First-principles data

PET-OMAD-S (machine-learned potential) gives TaW6 intermetallic (No. 69) a lowest q = 0 optical phonon frequency ν_opt (minus sign if imaginary) of 48.81 cm^-1.
rev-vdW-DF2 predicts that Cs2Pb2ClBr5 (No. 42) (-0.8% (010) biaxial strain) has a m_e* of 0.23 m_e.